First-principles data

crystal & space group & case & functional & result & measured \\
\hline
V7SbO12 & #12 & - & PBE+U & lattice parameter along the a axis 10.58 Å; b-axis lattice constant 7.701 Å; unit-cell parameter c 7.523 Å; conventional-cell β 134.2 deg & - \\
Mg2CaLi & #123 & under biaxial strain of +1.2% in the (001) plane & GGA-PBE & lattice parameter along the a axis 3.658 Å; unit-cell parameter c 7.846 Å; ρ 1.512 g/cc; ⟨dNN⟩ 3.151 Å; shortest center-to-vertex distance in the Ca coordination polyhedron 3.476 Å; distance from calcium to the furthest atom in its first coordination sphere 3.923 Å & - \\
Cr6ZrSi6 & #191 & - & GGA-PBE & lattice parameter along the a axis 4.930 Å; unit-cell parameter c 8.062 Å & - \\
TiSi2O6 & #21 & at a pressure of 2 GPa & GGA-PBEsol & lattice parameter along the a axis 5.125 Å; b-axis lattice constant 9.357 Å; unit-cell parameter c 5.803 Å; ρ 2.387 g/cc; ⟨dNN⟩ 1.637 Å & - \\
Ge3Si3N8 & #5 & -0.5% [100] uniaxial strain & GGA-PBE & lattice parameter along the a axis 9.384 Å; b-axis lattice constant 6.704 Å; unit-cell parameter c 6.603 Å; ρ 4.626 g/cc; ⟨dNN⟩ 1.771 Å; shortest center-to-vertex distance in the Ge coordination polyhedron 1.847 Å & - \\
Zn2Na2CSe & #99 & -1.5% [110] uniaxial strain & GGA-PBEsol & lattice parameter along the a axis 3.823 Å; unit-cell parameter c 7.122 Å; ρ 4.273 g/cc; ⟨dNN⟩ 2.440 Å; shortest center-to-vertex distance in the Se coordination polyhedron 2.778 Å; distance from selenium to the furthest atom in its first coordination sphere 2.875 Å & - \\
chalcopyrite GaAgS2 & - & under biaxial strain of +2% in the (001) plane & GGA-PBE & lattice parameter along the a axis 5.900 Å; unit-cell parameter c 10.38 Å; ρ 4.444 g/cc; ⟨dNN⟩ 2.400 Å; shortest center-to-vertex distance in the Ga coordination polyhedron 2.337 Å; distance from gallium to the furthest atom in its first coordination sphere 2.337 Å & unstrained GaAgS2 (chalcopyrite, I-42d): a = 5.755, c = 10.28 Å (298 K), density = 4.72 g/cm³ (X-ray) \\
Ti3ScC4 & #65 & under biaxial strain of -3% in the (010) plane & GGA-PBEsol & lattice parameter along the a axis 6.001 Å; b-axis lattice constant 8.856 Å; unit-cell parameter c 2.991 Å; ρ 4.943 g/cc; ⟨dNN⟩ 2.107 Å; shortest center-to-vertex distance in the Sc coordination polyhedron 2.167 Å & - \\